Calculated properties

| compound | symmetry | case | theory | surface energy per unit area [J/m²] |
|---|---|---|---|---|
| Rh2AsSb | P21/c | (001) surface, 8.7 Å film | PET-OMat-S (machine-learned potential) | 1.26 |